Relaxed structures from a DFT study of the reaction O-H* + SiH2Cl2 → O-SiH2Cl* + HCl (first ligand exchange) on hydroxylated bixbyite In2O3(111), with 3.4 bridging OH per nm²

They can include metastable forms, forms that only their symmetry keeps from distorting, and reference structures, such as a clean host or a free molecule. Many lattices were held, and may come from another functional. Learned potentials proposed many of the starting structures, and made any amorphous part.

A slab (2 Cl, 14 H, 48 In, 78 O and 1 Si atoms), relaxed in r2SCAN+rVV10 with the first 49 atoms held:
143
Lattice="14.3236 0 0 -7.1618 12.4046 0 0 0 25" pbc="T T F"
H 4.276 0.312 6.001
H 11.913 3.546 6
H 5.291 8.563 6
H 0.086 6.326 6.257
H -1.729 9.163 6.256
H 1.632 9.319 6.257
O 4.125 0.157 6.938
O 12.12 3.493 6.937
O 5.232 8.755 6.94
O -0.043 6.332 7.211
O 1.694 9.202 7.211
O -1.659 9.272 7.21
O 3.449 5.996 7.622
O -3.697 6.417 7.621
O 0.241 12.394 7.621
O 8.838 3.029 7.812
O 5.363 3.233 7.812
O 7.277 6.14 7.812
O 10.528 0.131 7.859
O 2.008 3.218 7.858
O 8.942 9.053 7.859
In -1.904 5.331 8.169
In 3.492 8.091 8.17
In -1.595 11.385 8.169
In 3.666 1.933 8.328
In 7.031 1.986 8.265
In 10.812 2.209 8.328
In 9.084 5.096 8.264
In 5.364 5.319 8.264
In 7 8.26 8.328
In -0.003 8.269 8.389
In 1.7 5.216 8.525
In -3.497 8.32 8.525
In 1.79 11.269 8.525
In 0.347 2.245 8.673
In -5.394 10.978 8.673
In 5.04 11.583 8.672
O 1.87 0.644 8.817
O 12.826 1.298 8.816
O 6.782 10.46 8.818
O -0.257 4.351 9.133
O 3.517 10.007 9.134
O -3.268 10.448 9.133
O 5.279 0.783 9.196
O 11.002 4.181 9.196
O 5.197 7.437 9.195
O -1.653 7.294 9.305
O 1.667 7.327 9.305
O -0.021 10.185 9.306
O 7.327 2.243 10.337
O 5.457 4.934 10.331
O 8.724 5.195 10.346
O 3.472 2.356 10.528
O 7.457 8.209 10.53
O 10.547 1.833 10.552
O 1.934 4.891 10.696
O -3.906 8.275 10.699
O 1.961 11.643 10.716
O 0.296 2.028 10.851
O -5.56 11.144 10.853
O 5.261 11.647 10.857
In 2.052 0.876 11.178
In 5.388 1.314 11.19
In 12.551 1.348 11.159
In 10.5 4.039 11.215
In 5.568 7.068 11.213
In 6.892 10.182 11.181
In 0.003 4.152 11.323
In -3.58 10.334 11.321
In 3.573 10.317 11.337
In 7.163 4.124 11.385
In 8.762 1.184 11.516
In 3.811 4.233 11.473
In 1.788 6.948 11.482
In 8.905 6.981 11.484
In -2.058 7.387 11.467
In 0.273 10.469 11.47
O -0.287 6.262 11.796
O 1.886 9.036 11.847
O -1.605 9.529 11.787
O -1.929 3.39 11.954
O 5.205 9.038 11.953
O -3.268 12.392 11.963
O 6.848 0.065 12.082
O 3.764 6.412 12.121
O 10.844 5.917 12.152
O 5.601 3.036 12.406
O 8.894 3.27 12.41
O 6.996 6.023 12.399
O 1.641 0.993 13.327
O 12.693 0.957 13.303
O 7.204 10.478 13.329
O 0.271 3.957 13.506
O 3.319 4.075 13.48
O 9.031 7.469 13.493
O -3.892 10.195 13.495
O 3.627 10.672 13.512
O 9.065 0.749 13.602
O -1.863 7.622 13.822
O 0.334 10.293 13.823
O 1.486 7.011 13.852
In -0.334 6.045 13.993
In -1.787 9.682 13.98
In -1.677 3.073 14.122
In 2.101 9.124 14.096
In 5.39 9.404 14.137
In -3.722 12.349 14.129
In 7.131 0.068 14.211
In 3.505 6.053 14.343
In -7.141 12.396 14.252
In 10.94 0.188 14.382
In 10.659 6.34 14.361
In 1.883 2.946 14.507
In 8.947 2.949 14.495
In 5.203 3.18 14.482
In 7.28 6.286 14.485
In 8.766 9.286 14.501
O 3.856 8.091 14.696
O -1.996 5.06 14.814
O -1.856 11.614 14.82
O 7.023 2.112 14.925
O 8.957 5.034 14.925
O 5.477 5.226 14.928
O 10.893 2.253 15.02
O 3.66 1.841 15.078
O 6.942 8.299 15.09
O 0.02 1.951 15.43
O -5.472 11.412 15.436
O 5.506 11.476 15.396
O 2.17 4.793 15.721
O -4.071 8.134 15.72
H 2.12 9.875 15.93
H 5.464 11.297 16.346
O 2.467 12.101 16.255
H -0.125 1.954 16.384
H -5.398 11.535 16.39
H 2.331 4.78 16.67
H -4.171 8.011 16.669
H 9.696 0.485 16.822
Si 2.313 10.742 17.292
Cl 4.049 9.658 17.69
H 1.013 10.232 17.77
Cl 2.518 12.086 19.022

A slab (2 Cl, 14 H, 48 In, 78 O and 1 Si atoms), relaxed in r2SCAN+rVV10 with the first 49 atoms held:
143
Lattice="14.3236 0 0 -7.1618 12.4046 0 0 0 25" pbc="T T F"
H 4.276 0.312 6.001
H 11.913 3.546 6
H 5.291 8.563 6
H 0.086 6.326 6.257
H -1.729 9.163 6.256
H 1.632 9.319 6.257
O 4.125 0.157 6.938
O 12.12 3.493 6.937
O 5.232 8.755 6.94
O -0.043 6.332 7.211
O 1.694 9.202 7.211
O -1.659 9.272 7.21
O 3.449 5.996 7.622
O -3.697 6.417 7.621
O 0.241 12.394 7.621
O 8.838 3.029 7.812
O 5.363 3.233 7.812
O 7.277 6.14 7.812
O 10.528 0.131 7.859
O 2.008 3.218 7.858
O 8.942 9.053 7.859
In -1.904 5.331 8.169
In 3.492 8.091 8.17
In -1.595 11.385 8.169
In 3.666 1.933 8.328
In 7.031 1.986 8.265
In 10.812 2.209 8.328
In 9.084 5.096 8.264
In 5.364 5.319 8.264
In 7 8.26 8.328
In -0.003 8.269 8.389
In 1.7 5.216 8.525
In -3.497 8.32 8.525
In 1.79 11.269 8.525
In 0.347 2.245 8.673
In -5.394 10.978 8.673
In 5.04 11.583 8.672
O 1.87 0.644 8.817
O 12.826 1.298 8.816
O 6.782 10.46 8.818
O -0.257 4.351 9.133
O 3.517 10.007 9.134
O -3.268 10.448 9.133
O 5.279 0.783 9.196
O 11.002 4.181 9.196
O 5.197 7.437 9.195
O -1.653 7.294 9.305
O 1.667 7.327 9.305
O -0.021 10.185 9.306
O 7.329 2.229 10.345
O 5.449 4.937 10.335
O 8.723 5.187 10.348
O 3.477 2.356 10.527
O 7.451 8.205 10.533
O 10.54 1.831 10.559
O 1.943 4.888 10.692
O -3.905 8.276 10.701
O 1.959 11.65 10.723
O 0.302 2.029 10.844
O -5.556 11.144 10.847
O 5.26 11.644 10.851
In 12.552 1.356 11.148
In 2.058 0.875 11.176
In 5.39 1.314 11.19
In 10.501 4.032 11.222
In 5.566 7.071 11.217
In 6.892 10.179 11.183
In 0.007 4.15 11.32
In -3.581 10.335 11.324
In 3.577 10.331 11.336
In 7.16 4.117 11.383
In 3.811 4.229 11.486
In 1.786 6.935 11.464
In 8.904 6.977 11.486
In -2.061 7.385 11.469
In 0.266 10.478 11.458
In 8.768 1.182 11.554
O -0.286 6.265 11.786
O 1.874 9.035 11.804
O -1.597 9.537 11.795
O -1.919 3.401 11.942
O 5.188 9.04 11.974
O -3.258 12.39 11.965
O 6.854 0.063 12.1
O 3.761 6.426 12.14
O 10.837 5.915 12.151
O 5.595 3.038 12.408
O 8.886 3.251 12.417
O 6.994 6.017 12.397
O 1.652 0.998 13.315
O 12.694 0.954 13.26
O 7.224 10.461 13.303
O 0.288 3.968 13.497
O 3.31 4.079 13.494
O 9.029 7.469 13.493
O -3.89 10.193 13.493
O 3.578 10.678 13.529
O 9.054 0.716 13.683
O 1.488 7.004 13.83
O -1.862 7.623 13.808
O 0.357 10.273 13.881
In -0.335 6.045 13.985
In 2.094 9.095 13.997
In -1.793 9.676 13.988
In -1.642 3.079 14.123
In -3.735 12.347 14.136
In 7.098 0.084 14.225
In 5.382 9.419 14.162
In -7.141 12.396 14.218
In 10.985 0.219 14.395
In 3.497 6.067 14.354
In 10.659 6.338 14.362
In 1.871 2.941 14.534
In 8.946 2.955 14.511
In 5.185 3.196 14.484
In 7.279 6.288 14.481
In 8.756 9.29 14.495
O -1.988 5.074 14.809
O 3.801 8.139 14.771
O -1.865 11.603 14.827
O 7.005 2.139 14.925
O 10.904 2.306 14.929
O 8.949 5.041 14.93
O 5.462 5.249 14.93
O 3.658 1.84 15.083
O 6.928 8.291 15.083
O 5.536 11.41 15.307
O -0.009 1.94 15.391
O -5.477 11.412 15.42
O 2.162 4.81 15.72
O -4.066 8.142 15.71
H -0.299 1.785 16.314
H 5.606 11.591 16.276
H -5.482 11.557 16.375
H 0.548 12.097 16.556
O 3.056 12.322 16.568
H 2.26 4.811 16.678
H -4.165 8.023 16.661
Cl 1.795 9.58 16.986
H 11.06 0.194 17.133
Si 1.764 11.629 17.268
Cl 12.704 0.562 17.843
H 1.709 11.876 18.715

A slab (2 Cl, 14 H, 48 In, 78 O and 1 Si atoms), relaxed in r2SCAN+rVV10 with the first 49 atoms held:
143
Lattice="14.3236 0 0 -7.1618 12.4046 0 0 0 25" pbc="T T F"
H 4.276 0.312 6.001
H 11.913 3.546 6
H 5.291 8.563 6
H 0.086 6.326 6.257
H -1.729 9.163 6.256
H 1.632 9.319 6.257
O 4.125 0.157 6.938
O 12.12 3.493 6.937
O 5.232 8.755 6.94
O -0.043 6.332 7.211
O 1.694 9.202 7.211
O -1.659 9.272 7.21
O 3.449 5.996 7.622
O -3.697 6.417 7.621
O 0.241 12.394 7.621
O 8.838 3.029 7.812
O 5.363 3.233 7.812
O 7.277 6.14 7.812
O 10.528 0.131 7.859
O 2.008 3.218 7.858
O 8.942 9.053 7.859
In -1.904 5.331 8.169
In 3.492 8.091 8.17
In -1.595 11.385 8.169
In 3.666 1.933 8.328
In 7.031 1.986 8.265
In 10.812 2.209 8.328
In 9.084 5.096 8.264
In 5.364 5.319 8.264
In 7 8.26 8.328
In -0.003 8.269 8.389
In 1.7 5.216 8.525
In -3.497 8.32 8.525
In 1.79 11.269 8.525
In 0.347 2.245 8.673
In -5.394 10.978 8.673
In 5.04 11.583 8.672
O 1.87 0.644 8.817
O 12.826 1.298 8.816
O 6.782 10.46 8.818
O -0.257 4.351 9.133
O 3.517 10.007 9.134
O -3.268 10.448 9.133
O 5.279 0.783 9.196
O 11.002 4.181 9.196
O 5.197 7.437 9.195
O -1.653 7.294 9.305
O 1.667 7.327 9.305
O -0.021 10.185 9.306
O 7.331 2.245 10.336
O 5.455 4.936 10.333
O 8.726 5.188 10.348
O 3.475 2.36 10.527
O 7.452 8.205 10.532
O 10.543 1.832 10.556
O 1.94 4.894 10.697
O -3.913 8.269 10.694
O 1.965 11.644 10.721
O 0.299 2.029 10.848
O -5.56 11.145 10.85
O 5.255 11.644 10.86
In 12.552 1.353 11.147
In 2.058 0.876 11.171
In 5.39 1.32 11.189
In 10.499 4.036 11.217
In 5.569 7.066 11.214
In 6.89 10.179 11.178
In 0.006 4.154 11.322
In -3.583 10.331 11.319
In 3.57 10.311 11.344
In 7.163 4.12 11.385
In 8.761 1.181 11.532
In 3.813 4.236 11.482
In 1.793 6.947 11.483
In 8.905 6.977 11.485
In -2.06 7.384 11.464
In 0.271 10.47 11.464
O -0.287 6.262 11.793
O 1.899 9.028 11.836
O -1.615 9.524 11.771
O -1.926 3.395 11.951
O 5.199 9.036 11.966
O -3.262 12.391 11.961
O 6.857 0.087 12.082
O 3.772 6.417 12.138
O 10.842 5.914 12.154
O 5.598 3.043 12.406
O 8.896 3.253 12.419
O 6.999 6.018 12.399
O 1.654 1 13.317
O 12.7 0.966 13.28
O 7.214 10.463 13.312
O 0.277 3.958 13.504
O 3.321 4.084 13.492
O 9.031 7.462 13.495
O -3.889 10.191 13.489
O 9.072 0.731 13.65
O 3.61 10.66 13.552
O 0.326 10.3 13.724
O 1.492 7.005 13.836
O -1.86 7.619 13.817
In -0.33 6.047 13.993
In -1.782 9.678 13.969
In -1.665 3.078 14.12
In 2.065 9.114 14.103
In 5.388 9.396 14.146
In -3.717 12.346 14.129
In 7.124 0.057 14.214
In -7.123 12.394 14.213
In 10.978 0.192 14.364
In 3.505 6.07 14.356
In -3.66 6.338 14.361
In 1.886 2.95 14.514
In 8.95 2.937 14.507
In 5.201 3.186 14.483
In 7.288 6.279 14.484
In 8.766 9.284 14.494
O -1.989 5.062 14.817
O 3.828 8.122 14.762
O -1.854 11.602 14.819
O 7.018 2.111 14.92
O 8.962 5.024 14.928
O 5.476 5.235 14.934
O 10.911 2.258 15.032
O 3.662 1.84 15.079
O 6.94 8.291 15.087
O 0.021 1.946 15.419
O -5.461 11.41 15.421
O 5.572 11.47 15.36
O 2.167 4.803 15.721
O -4.075 8.128 15.714
H 5.64 11.51 16.33
H -0.136 1.918 16.371
H -5.409 11.539 16.376
Cl 1.391 9.805 16.544
O 2.885 12.294 16.495
H 2.273 4.818 16.677
H -4.145 8.025 16.669
H 10.363 0.749 16.824
H 4.044 9.918 17.046
Si 3.257 11.037 17.57
Cl 4.993 12.093 18.44
H 2.458 10.982 18.796

A slab (2 Cl, 14 H, 48 In, 78 O and 1 Si atoms), relaxed in r2SCAN+rVV10 with the first 49 atoms held:
143
Lattice="14.3236 0 0 -7.1618 12.4046 0 0 0 25" pbc="T T F"
H 4.276 0.312 6.001
H 11.913 3.546 6
H 5.291 8.563 6
H 0.086 6.326 6.257
H -1.729 9.163 6.256
H 1.632 9.319 6.257
O 4.125 0.157 6.938
O 12.12 3.493 6.937
O 5.232 8.755 6.94
O -0.043 6.332 7.211
O 1.694 9.202 7.21
O -1.659 9.272 7.21
O 3.449 5.996 7.622
O -3.696 6.416 7.621
O 0.241 12.394 7.621
O 8.838 3.029 7.812
O 5.363 3.233 7.812
O 7.277 6.14 7.812
O 10.528 0.13 7.859
O 2.008 3.218 7.858
O 8.942 9.052 7.859
In -1.904 5.331 8.169
In 3.492 8.091 8.17
In -1.595 11.385 8.169
In 3.666 1.933 8.328
In 7.031 1.986 8.265
In 10.812 2.209 8.328
In 9.084 5.096 8.264
In 5.364 5.319 8.264
In 7 8.26 8.328
In -0.003 8.269 8.389
In 1.7 5.216 8.525
In -3.497 8.32 8.525
In 1.79 11.269 8.525
In 0.347 2.245 8.673
In -5.394 10.978 8.673
In 5.04 11.583 8.672
O 1.87 0.644 8.817
O 12.826 1.298 8.816
O 6.782 10.46 8.818
O -0.257 4.351 9.133
O 3.517 10.007 9.134
O -3.268 10.448 9.133
O 5.279 0.783 9.196
O 11.002 4.181 9.196
O 5.198 7.437 9.195
O -1.653 7.294 9.305
O 1.667 7.327 9.305
O -0.021 10.185 9.306
O 7.332 2.246 10.336
O 5.455 4.937 10.333
O 8.726 5.189 10.348
O 3.475 2.36 10.527
O 7.452 8.206 10.532
O 10.543 1.833 10.556
O 1.94 4.894 10.697
O -3.913 8.269 10.694
O 1.965 11.645 10.721
O 0.299 2.03 10.848
O -5.56 11.145 10.85
O 5.255 11.644 10.86
In 12.551 1.354 11.146
In 2.058 0.876 11.171
In 5.39 1.319 11.189
In 10.499 4.036 11.217
In 5.569 7.067 11.213
In 6.89 10.179 11.178
In 0.006 4.155 11.322
In -3.583 10.331 11.319
In 3.57 10.312 11.344
In 7.164 4.12 11.384
In 8.761 1.181 11.532
In 3.813 4.236 11.48
In 1.792 6.948 11.483
In 8.905 6.977 11.485
In -2.061 7.385 11.464
In 0.27 10.47 11.463
O -0.287 6.263 11.794
O 1.9 9.03 11.837
O -1.616 9.525 11.77
O -1.926 3.395 11.951
O 5.2 9.037 11.965
O -3.262 12.391 11.961
O 6.857 0.088 12.083
O 3.771 6.418 12.137
O 10.842 5.914 12.154
O 5.599 3.043 12.406
O 8.896 3.254 12.418
O 6.999 6.019 12.398
O 1.654 1.002 13.316
O 12.7 0.967 13.281
O 7.213 10.464 13.313
O 0.277 3.96 13.504
O 3.322 4.084 13.49
O 9.031 7.464 13.495
O -3.89 10.192 13.49
O 9.073 0.732 13.65
O 3.613 10.662 13.552
O 0.325 10.3 13.721
O 1.492 7.007 13.837
O -1.86 7.621 13.817
In -0.33 6.05 13.993
In -1.782 9.679 13.969
In -1.664 3.081 14.12
In 2.067 9.118 14.104
In 5.389 9.395 14.145
In -3.716 12.347 14.128
In 7.125 0.056 14.215
In -7.123 12.395 14.213
In 10.978 0.195 14.363
In 3.506 6.07 14.353
In -3.66 6.339 14.361
In 8.95 2.94 14.506
In 1.887 2.95 14.513
In 5.202 3.186 14.482
In 7.287 6.281 14.484
In 8.766 9.285 14.494
O -1.989 5.065 14.818
O 3.828 8.122 14.761
O -1.854 11.603 14.819
O 7.019 2.112 14.92
O 8.962 5.027 14.931
O 5.477 5.236 14.934
O 10.911 2.264 15.03
O 3.663 1.841 15.077
O 6.941 8.292 15.088
O 0.02 1.947 15.418
O -5.461 11.413 15.421
O 5.573 11.472 15.363
O 2.17 4.801 15.72
O -4.075 8.128 15.715
H 5.646 11.512 16.332
H -0.137 1.919 16.371
H -5.409 11.542 16.376
Cl 1.404 9.848 16.536
O 2.895 12.338 16.496
H 2.283 4.811 16.676
H -4.146 8.023 16.669
H 10.379 0.799 16.804
H 4.053 9.971 17.082
Si 3.268 11.098 17.588
Cl 4.99 12.162 18.454
H 2.449 11.044 18.8

A slab (2 Cl, 14 H, 48 In, 78 O and 1 Si atoms), relaxed in r2SCAN+rVV10 with the first 49 atoms held:
143
Lattice="14.3236 0 0 -7.1618 12.4046 0 0 0 25" pbc="T T F"
H 4.276 0.312 6.001
H 11.913 3.546 6
H 5.291 8.563 6
H 0.086 6.326 6.257
H -1.729 9.163 6.256
H 1.632 9.319 6.257
O 4.125 0.157 6.938
O 12.12 3.493 6.937
O 5.232 8.755 6.94
O -0.043 6.332 7.211
O 1.694 9.202 7.211
O -1.659 9.272 7.21
O 3.449 5.996 7.622
O -3.697 6.417 7.621
O 0.241 12.394 7.621
O 8.838 3.029 7.812
O 5.363 3.233 7.812
O 7.277 6.14 7.812
O 10.528 0.131 7.859
O 2.008 3.218 7.858
O 8.942 9.053 7.859
In -1.904 5.331 8.169
In 3.492 8.091 8.17
In -1.595 11.385 8.169
In 3.666 1.933 8.328
In 7.031 1.986 8.265
In 10.812 2.209 8.328
In 9.084 5.096 8.264
In 5.364 5.319 8.264
In 7 8.26 8.328
In -0.003 8.269 8.389
In 1.7 5.216 8.525
In -3.497 8.32 8.525
In 1.79 11.269 8.525
In 0.347 2.245 8.673
In -5.394 10.978 8.673
In 5.04 11.583 8.672
O 1.87 0.644 8.817
O 12.826 1.298 8.816
O 6.782 10.46 8.818
O -0.257 4.351 9.133
O 3.517 10.007 9.134
O -3.268 10.448 9.133
O 5.279 0.783 9.196
O 11.002 4.181 9.196
O 5.197 7.437 9.195
O -1.653 7.294 9.305
O 1.667 7.327 9.305
O -0.021 10.185 9.306
O 7.34 2.218 10.349
O 5.439 4.944 10.324
O 8.718 5.199 10.335
O 3.477 2.333 10.523
O 7.446 8.214 10.522
O 10.54 1.852 10.554
O 1.936 4.876 10.688
O -3.907 8.275 10.692
O 1.969 11.658 10.729
O 0.282 2.012 10.855
O -5.554 11.135 10.852
O 5.261 11.641 10.858
In 2.068 0.864 11.174
In 5.446 1.271 11.219
In 12.528 1.339 11.179
In 10.496 4.042 11.226
In 5.547 7.064 11.209
In 6.889 10.176 11.178
In -0.004 4.13 11.312
In -3.578 10.326 11.324
In 3.572 10.315 11.315
In 7.149 4.129 11.363
In 3.809 4.206 11.464
In 1.777 6.916 11.463
In 8.893 6.986 11.469
In -2.06 7.384 11.453
In 0.27 10.484 11.476
In 8.789 1.21 11.571
O -0.303 6.241 11.78
O 1.881 9.011 11.782
O -1.599 9.516 11.797
O -1.936 3.374 11.989
O 5.186 9.025 11.962
O -3.223 12.37 11.962
O 10.838 5.927 12.136
O 3.752 6.411 12.148
O 6.951 0.07 12.211
O 5.574 3.05 12.362
O 8.861 3.348 12.434
O 6.981 6.033 12.377
O 1.65 0.937 13.291
O 12.583 0.941 13.338
O 7.174 10.461 13.314
O 0.301 3.951 13.483
O 3.3 4.052 13.472
O 9.013 7.498 13.465
O -3.89 10.183 13.5
O 3.579 10.627 13.488
O 9.252 1.041 13.661
O 1.468 6.962 13.826
O -1.868 7.579 13.84
O 0.358 10.186 13.816
In -0.365 5.996 13.969
In 2.089 9.058 13.982
In -1.789 9.648 13.993
In -1.567 2.99 14.139
In 5.359 9.381 14.142
In -3.682 12.314 14.137
In 7.153 12.379 14.211
In 10.634 6.332 14.327
In 5.138 3.155 14.441
In 3.476 6.038 14.355
In 0.153 12.364 14.398
In 10.858 0.043 14.542
In 1.89 2.902 14.504
In 8.7 3.007 14.541
In 7.246 6.304 14.454
In 8.746 9.292 14.497
O 6.869 2.029 14.816
O -2.044 4.956 14.766
O 3.771 8.122 14.802
O -1.803 11.559 14.826
O 8.929 5.077 14.859
O 5.452 5.218 14.893
O 3.634 1.799 15.078
O 6.908 8.291 15.083
O 0.088 1.925 15.339
O -5.517 11.389 15.42
O 5.475 11.368 15.394
O 11.406 1.912 15.612
O 2.174 4.772 15.717
O -4.097 8.107 15.704
O 1.896 11.769 15.71
H -0.127 1.79 16.289
H 5.598 11.449 16.354
H -5.504 11.527 16.376
H 1.835 12.07 16.625
H 2.316 4.759 16.669
H -4.194 7.974 16.653
Cl 8.983 2.748 17.071
Si 11.236 1.927 17.244
H 10.585 0.749 17.839
Cl 13.242 0.943 17.879
H 11.583 3.157 17.962

A slab (1 Cl, 13 H, 48 In, 78 O and 1 Si atoms), relaxed in r2SCAN+rVV10 with the first 49 atoms held:
141
Lattice="14.3236 0 0 -7.1618 12.4046 0 0 0 25" pbc="T T F"
H 4.276 0.312 6.001
H 11.913 3.546 6
H 5.291 8.563 6
H 0.086 6.326 6.257
H -1.729 9.163 6.256
H 1.632 9.319 6.257
O 4.125 0.157 6.938
O 12.12 3.493 6.937
O 5.232 8.755 6.94
O -0.043 6.332 7.211
O 1.694 9.202 7.211
O -1.659 9.272 7.21
O 3.449 5.996 7.622
O -3.697 6.417 7.621
O 0.241 12.394 7.621
O 8.838 3.029 7.812
O 5.363 3.233 7.812
O 7.277 6.14 7.812
O 10.528 0.131 7.859
O 2.008 3.218 7.858
O 8.942 9.053 7.859
In -1.904 5.331 8.169
In 3.492 8.091 8.17
In -1.595 11.385 8.169
In 3.666 1.933 8.328
In 7.031 1.986 8.265
In 10.812 2.209 8.328
In 9.084 5.096 8.264
In 5.364 5.319 8.264
In 7 8.26 8.328
In -0.003 8.269 8.389
In 1.7 5.216 8.525
In -3.497 8.32 8.525
In 1.79 11.269 8.525
In 0.347 2.245 8.673
In -5.394 10.978 8.673
In 5.04 11.583 8.672
O 1.87 0.644 8.817
O 12.826 1.298 8.816
O 6.782 10.46 8.818
O -0.257 4.351 9.133
O 3.517 10.007 9.134
O -3.268 10.448 9.133
O 5.279 0.783 9.196
O 11.002 4.181 9.196
O 5.197 7.437 9.195
O -1.653 7.294 9.305
O 1.667 7.327 9.305
O -0.021 10.185 9.306
O 7.323 2.232 10.344
O 5.446 4.938 10.336
O 8.724 5.191 10.348
O 3.474 2.357 10.528
O 7.453 8.208 10.533
O 10.543 1.83 10.561
O 1.941 4.888 10.693
O -3.899 8.274 10.7
O 1.96 11.65 10.72
O 0.298 2.029 10.844
O -5.558 11.14 10.85
O 5.26 11.648 10.852
In 2.055 0.873 11.182
In 5.382 1.314 11.193
In 12.554 1.352 11.163
In 10.501 4.035 11.221
In 5.567 7.069 11.216
In 6.89 10.181 11.189
In 0.002 4.145 11.324
In -3.576 10.334 11.326
In 3.582 10.324 11.322
In 7.159 4.12 11.382
In 0.265 10.479 11.446
In 8.763 1.185 11.539
In 3.81 4.231 11.486
In 1.782 6.933 11.465
In 8.905 6.983 11.49
In -2.059 7.384 11.471
O -0.288 6.258 11.787
O 1.867 9.04 11.801
O -1.583 9.531 11.803
O -1.927 3.395 11.954
O 5.187 9.032 11.964
O -3.26 12.388 11.968
O 6.849 0.053 12.092
O 3.759 6.435 12.146
O 10.835 5.917 12.156
O 5.598 3.038 12.409
O 8.886 3.254 12.413
O 6.996 6.018 12.395
O 1.647 1.001 13.309
O 12.697 0.958 13.296
O 7.175 10.478 13.316
O 0.273 3.96 13.503
O 3.307 4.091 13.491
O 9.022 7.48 13.498
O -3.877 10.174 13.477
O 3.614 10.675 13.5
O 9.035 0.724 13.661
O 1.485 7.007 13.823
O -1.855 7.614 13.813
O 0.37 10.27 13.938
In -0.335 6.036 13.989
In 2.101 9.106 13.982
In -1.794 9.668 13.995
In -1.661 3.075 14.139
In -3.741 12.338 14.148
In 7.09 0.085 14.215
In 5.376 9.436 14.156
In -7.126 12.395 14.264
In 10.948 0.211 14.364
In 3.487 6.079 14.362
In 10.654 6.345 14.367
In 1.878 2.938 14.52
In 8.936 2.967 14.506
In 5.185 3.203 14.484
In 7.274 6.301 14.479
In 8.757 9.303 14.51
O -1.997 5.069 14.817
O 3.781 8.168 14.799
O -1.86 11.601 14.818
O 7.006 2.133 14.929
O 8.942 5.047 14.926
O 5.455 5.26 14.924
O 10.881 2.291 14.964
O 3.668 1.845 15.064
O 6.913 8.302 15.071
O 0.033 1.955 15.414
O -5.432 11.383 15.362
O 5.574 11.49 15.452
O 2.155 4.817 15.714
O -4.063 8.137 15.706
H -5.641 11.535 16.313
H -0.02 1.759 16.366
O 3.331 11.796 16.382
H 2.263 4.816 16.67
H -4.131 8.051 16.663
H 2.772 12.345 16.943
Si 5.065 11.769 17.014
H 12.079 0.747 17.519
Cl 7.31 12.066 17.809
H 4.92 10.596 17.887

A slab (1 Cl, 13 H, 48 In, 78 O and 1 Si atoms), relaxed in r2SCAN+rVV10 with the first 49 atoms held:
141
Lattice="14.3236 0 0 -7.1618 12.4046 0 0 0 25" pbc="T T F"
H 4.276 0.312 6.001
H 11.913 3.546 6
H 5.291 8.563 6
H 0.086 6.326 6.257
H -1.729 9.163 6.256
H 1.632 9.319 6.257
O 4.125 0.157 6.938
O 12.12 3.493 6.937
O 5.232 8.755 6.94
O -0.043 6.332 7.211
O 1.694 9.202 7.211
O -1.659 9.272 7.21
O 3.449 5.996 7.622
O -3.697 6.417 7.621
O 0.241 12.394 7.621
O 8.838 3.029 7.812
O 5.363 3.233 7.812
O 7.277 6.14 7.812
O 10.528 0.131 7.859
O 2.008 3.218 7.858
O 8.942 9.053 7.859
In -1.904 5.331 8.169
In 3.492 8.091 8.17
In -1.595 11.385 8.169
In 3.666 1.933 8.328
In 7.031 1.986 8.265
In 10.812 2.209 8.328
In 9.084 5.096 8.264
In 5.364 5.319 8.264
In 7 8.26 8.328
In -0.003 8.269 8.389
In 1.7 5.216 8.525
In -3.497 8.32 8.525
In 1.79 11.269 8.525
In 0.347 2.245 8.673
In -5.394 10.978 8.673
In 5.04 11.583 8.672
O 1.87 0.644 8.817
O 12.826 1.298 8.816
O 6.782 10.46 8.818
O -0.257 4.351 9.133
O 3.517 10.007 9.134
O -3.268 10.448 9.133
O 5.279 0.783 9.196
O 11.002 4.181 9.196
O 5.197 7.437 9.195
O -1.653 7.294 9.305
O 1.667 7.327 9.305
O -0.021 10.185 9.306
O 7.318 2.245 10.336
O 5.45 4.941 10.334
O 8.719 5.212 10.337
O 10.551 1.841 10.535
O 3.478 2.344 10.532
O 7.449 8.217 10.535
O 1.94 4.879 10.695
O -3.906 8.282 10.7
O 1.96 11.645 10.703
O 0.291 2.02 10.855
O -5.56 11.142 10.858
O 5.26 11.645 10.858
In 2.054 0.874 11.186
In 5.41 1.288 11.208
In 12.539 1.344 11.175
In 10.502 4.051 11.214
In 5.562 7.071 11.214
In 6.887 10.185 11.186
In 0 4.139 11.324
In -3.58 10.334 11.327
In 3.571 10.331 11.331
In 7.161 4.133 11.384
In 8.762 1.2 11.484
In 3.818 4.218 11.477
In 1.786 6.924 11.462
In 8.903 6.988 11.482
In -2.057 7.391 11.465
In 0.266 10.487 11.463
O -0.292 6.253 11.788
O 1.879 9.024 11.795
O -1.6 9.531 11.794
O -1.933 3.389 11.958
O 5.19 9.038 11.965
O -3.264 12.385 11.966
O 6.868 0.049 12.137
O 3.762 6.421 12.142
O 10.844 5.93 12.151
O 5.599 3.037 12.396
O 8.892 3.323 12.401
O 6.99 6.033 12.398
O 12.656 0.941 13.321
O 1.646 0.98 13.337
O 7.183 10.482 13.337
O 9.118 0.833 13.504
O 0.266 3.942 13.509
O 3.324 4.066 13.484
O 9.025 7.485 13.488
O -3.881 10.202 13.512
O 3.594 10.656 13.524
O 1.491 6.968 13.827
O -1.86 7.624 13.829
O 0.374 10.224 13.859
In -0.348 6.029 13.981
In 2.103 9.063 13.987
In -1.768 9.688 13.985
In -1.692 3.057 14.128
In 5.366 9.408 14.14
In -3.682 12.345 14.138
In 7.291 0.032 14.318
In 7.16 12.401 14.25
In 3.505 6.043 14.353
In 10.654 6.348 14.357
In 10.859 0.185 14.461
In 1.889 2.931 14.499
In 8.962 2.957 14.487
In 5.227 3.164 14.476
In 7.281 6.287 14.48
In 8.755 9.296 14.498
O -2.005 5.056 14.81
O 3.803 8.12 14.785
O -1.791 11.615 14.814
O 7.046 2.122 14.917
O 8.959 5.05 14.93
O 5.472 5.228 14.928
O 3.673 1.835 15.083
O 10.895 2.265 15.053
O 6.918 8.299 15.082
O 0.022 1.941 15.435
O -5.495 11.406 15.439
O 5.449 11.468 15.419
O 2.171 4.782 15.73
O -4.095 8.135 15.73
O 1.938 11.995 15.826
H -0.128 1.945 16.388
H 1.867 9.486 16.38
H 5.405 11.348 16.378
H -5.428 11.516 16.395
H 2.369 4.742 16.671
H -4.236 7.981 16.67
Si 1.877 10.873 16.96
H 0.734 11.004 17.886
Cl 3.591 10.889 18.133
